Calculated properties

r²SCAN+rVV10 run on RePO₃Cl₆ (space group P2₁/c) finished: principal EFG component V_zz at the Re site = -35.8 ×10²¹ V/m², asymmetry parameter η of the Re EFG tensor = 0.07, Re NQCC (absolute value) = 1679 MHz, highest Re NQR frequency = 503 MHz, principal EFG component V_zz at the P site = -5.60 ×10²¹ V/m², asymmetry parameter η of the P EFG tensor = 0.05
r²SCAN+U run on Mn2P5O15 (space group P2/c) finished: principal EFG component V_zz at the Mn site = 1.55 ×10²¹ V/m², asymmetry parameter η of the Mn EFG tensor = 0.91, Mn NQCC (absolute value) = 12.4 MHz, highest Mn NQR frequency = 3.32 MHz